Calculated properties

When a Ni3Pt4(011) slab [Immm] is calculated with r2SCAN, the work function is 5.09 eV.
When Mg2NbN3 [Cc] is calculated with r2SCAN, the shear modulus is 124 GPa and the Young's modulus is 296 GPa.